Simulation summary

formula & case & functional & remark & mean ICOHP(N–Si) for added N with 1 Co and 3 Si neighbours [eV] & mean ICOBI bond order per N–Si bond for added N bonded to 1 Co and 3 Si & mean ICOHP of N–Co pairs for added N bonded to 1 Co and 3 Si [eV] & mean Co–N bond order ICOBI for added N bonded to 1 Co and 3 Si \\
\hline
N-covered CoSi₂(111), Si-Co-Si trilayer terminated (0.9 N per nm², starting from the bare surface) & 1.10 nm² surface cell & r2SCAN+rVV10 & a rebuilt layer, which a real surface needn't reach; from a provisional projection; r2SCAN+rVV10's magnetism here may be an artefact & -5.51 & 0.64 & -3.18 & 0.42 \\